Simulation summary

When ordered Sn0.25Si0.75 in R3m, rhombohedral is calculated with RPBE, the lowest optical phonon at the zone centre (negative if imaginary) is 82.64 cm⁻¹.

When ordered InSe0.5S0.5 in P-6m2, hexagonal is calculated with PBE+D3(BJ), the lowest optical phonon at the zone centre (negative if imaginary) is 20.13 cm⁻¹.

When InBN2 in P-4m2 (+1.5% uniaxial strain along [110], other dimensions held) is calculated with DFT-LDA, the lowest optical phonon at the zone centre (negative if imaginary) is 252.3 cm⁻¹.

We ran DFT (PBE) on Al3Sb2Bi in I-4m2, tetragonal and found that its lowest optical phonon at the zone centre (negative if imaginary) is 48.67 cm⁻¹.

We ran PET-OMat-S (machine-learned potential) on Sr2WO4 in I4/mmm, tetragonal and found that its lowest optical phonon at the zone centre (negative if imaginary) is 78.25 cm⁻¹.

When Ru2P in Fm-3m, cubic is calculated with DFT (PBE), the lowest optical phonon at the zone centre (negative if imaginary) is 197.4 cm⁻¹.

We ran GFN1-xTB (tight binding) on zincblende AlP (+1.6% biaxial strain in (001), no Poisson relaxation) and found that its lowest optical phonon at the zone centre (negative if imaginary) is 347.4 cm⁻¹.

We ran MACE-MPA-0 (machine-learned potential) on Pb2ZrHfO6 in P4/mmm, tetragonal and found that its lowest optical phonon at the zone centre (negative if imaginary) is -119.3 cm⁻¹.

We ran PBE+D3(BJ) on Janus SnSSe in P3m1, trigonal (+1.5% biaxial strain in (0001), no Poisson relaxation) and found that its lowest optical phonon at the zone centre (negative if imaginary) is 139.4 cm⁻¹.

We ran DFT (PBE) on ZrTa2N3 in I4/mmm, tetragonal and found that its lowest optical phonon at the zone centre (negative if imaginary) is 76.80 cm⁻¹.

We ran r2SCAN+D3(BJ) on 1T-SnSe2 in P-3m1, trigonal (+3.6% shear deformation between [1-100] and [0001]) and found that its lowest optical phonon at the zone centre (negative if imaginary) is 121.5 cm⁻¹.

We ran DFT (PBE) on zinc-blende InAs in F-43m (+2.25% biaxial strain in the (110) plane) and found that its lowest optical phonon at the zone centre (negative if imaginary) is 189.3 cm⁻¹.

When cubic BaRuO3 (pressure: 4 GPa) is calculated with DFT (PBE) (remark: doubtful), the lowest optical phonon at the zone centre (negative if imaginary) is 144.8 cm⁻¹.

When SrZn2CO in P3m1 is calculated with SevenNet-l3i5 (machine-learned potential), the lowest optical phonon at the zone centre (negative if imaginary) is 18.20 cm⁻¹.

We ran EAM (force field) on W6PtCu in Pm-3, cubic and found that its lowest optical phonon at the zone centre (negative if imaginary) is 108.9 cm⁻¹.

When CsGaF4 in I-4m2 is calculated with DFT-LDA, the lowest optical phonon at the zone centre (negative if imaginary) is -54.25 cm⁻¹.